Computed values

interstitial O in a stack of orthorhombic Hf0.5Zr0.5O2 between TiN(111) electrodes with 5.6 more O per nm², 1.5 Å from the outermost atomic plane of the electrode at interface 2, 6.3×10¹³ cm⁻²; DFT-PBEsol (remark: one site in one model; the defect moves or rebonds away from this site); ΔN_Bader of the electrode due to the defect (positive for electrons gained): -0.55; net atomic charge of O from Bader analysis: -1.29 e
an O vacancy in a stack of amorphous HfO2 between Ru(0001) electrodes, 2.2 Å from the electrode's outer plane at interface 1, at a site bonded to 3 Hf + 1 Ru, 10.5×10¹³ per cm²; DFT-r2SCAN (remark: one site in one model); ΔN_Bader of the electrode due to the defect (positive for electrons gained): 0.95; shortest cross-vacancy distance d_Ru–Hf: 3.15 Å
substitutional F on the O site in the TiN(001)/m-ZrO2(010)/TiN(001) MIM stack, O-rich by 5.5 per nm², 2.0 Å from the outermost atomic plane of the electrode at interface 1, coordinated by 1 Ti and 2 Zr, 9.2×10¹³ cm⁻²; DFT-r2SCAN (remark: one site in one model); ΔN_Bader of the electrode due to the defect (positive for electrons gained): 0.35; d_min of the F atom (bond to Ti): 2.08 Å; net atomic charge of F from Bader analysis: -0.79 e
oxygen vacancy in TaN(001)/a-Al2O3/TaN(001) stack (+4.8 O/nm²), 2.0 Å from the outermost atomic plane of the electrode at interface 2, coordinated by 1 Al and 1 Ta, 8.0×10¹³ cm⁻²; DFT-HSE06 (remark: one site in one model; only metastable here); ΔN_Bader of the electrode due to the defect (positive for electrons gained): 0.70
substitutional N on the O site in the TiN(001)/m-HfO2(010)/TiN(001) MIM stack, O-rich by 7.5 per nm², 1.5 Å from the outermost atomic plane of the electrode at interface 1, coordinated by 1 Hf and 1 Ti, 9.4×10¹³ cm⁻²; DFT-r2SCAN (remark: one site in one model); ΔN_Bader of the electrode due to the defect (positive for electrons gained): -0.42; d_min of the N atom (bond to Ti): 1.78 Å; net atomic charge of N from Bader analysis: -1.43 e
Ti in place of Al in the a-Al2O3 stack between Mo(110) electrodes, with an added 6.2 O/nm², 2.3 Å from the electrode surface plane at interface 1, coordinated by 5 O, 8.9×10¹³ cm⁻²; LAK (remark: one site in one model; includes another atom's leaving its site); ΔN_Bader of the electrode due to the defect (positive for electrons gained): 0.26; net atomic charge of Ti from Bader analysis: 1.99 e
O vacancy (V_O) in an MIM stack of amorphous Al2O3 with Ru(0001) electrodes, site in the amorphous Al2O3 film with 3 Al bonds, 3.6 Å from the electrode's outermost plane at interface 2, 10.5×10¹³ cm⁻²; DFT-HSE06 (remark: one site in one model; run without spin; unstable Bader basins); ΔN_Bader of the electrode due to the defect (positive for electrons gained): 0.06
La in place of Si in the a-SiO2 stack between Mo(110) electrodes, with an added 1.8 O/nm², site in the amorphous SiO2 film with 4 O bonds, 3.9 Å from the electrode's outermost plane at interface 1, 8.9×10¹³ cm⁻²; DFT-r2SCAN (remark: one site in one model; the defect moves or rebonds away from this site); ΔN_Bader of the electrode due to the defect (positive for electrons gained): -0.42; d_min of the La atom (bond to O): 2.2 Å; net atomic charge of La from Bader analysis: 2.20 e
N interstitial in a stack of monoclinic HfO2(001) between two TaN(001) electrodes, 2.2 Å from the outermost atomic plane of the electrode at interface 1, 7.5×10¹³ cm⁻²; LAK (remark: one site in one model; includes another atom's leaving its site); ΔN_Bader of the electrode due to the defect (positive for electrons gained): -0.19; net atomic charge of N from Bader analysis: -1.74 e
N-for-O substitution in the W(110)/a-HfO2/W(110) stack (excess O: 6.2 nm⁻²), 1.3 Å from the outermost atomic plane of the electrode at interface 1, coordinated by 1 Hf and 2 W, 8.8×10¹³ cm⁻²; DFT-PBEsol (remark: one site in one model); ΔN_Bader of the electrode due to the defect (positive for electrons gained): -0.32; net atomic charge of N from Bader analysis: -1.46 e
O vacancy in a stack of orthorhombic Hf0.5Zr0.5O2 between W(001) electrodes with 6.0 more O per nm², 1.4 Å from the outermost atomic plane of the electrode at interface 2, coordinated by 1 Hf and 2 W, 7.5×10¹³ cm⁻²; DFT-HSE06 (remark: one site in one model; the defect moves or rebonds away from this site; includes another atom's leaving its site); ΔN_Bader of the electrode due to the defect (positive for electrons gained): 0.88
N on O's site in a stack of amorphous Al2O3 between TiN(001) electrodes with 5.2 more O per nm², 1.9 Å from the electrode's outer plane at interface 1, at a site bonded to 2 Al + 1 Ti, 8.6×10¹³ per cm²; DFT-HSE06 (remark: one site in one model); ΔN_Bader of the electrode due to the defect (positive for electrons gained): -0.24; net atomic charge of N from Bader analysis: -1.81 e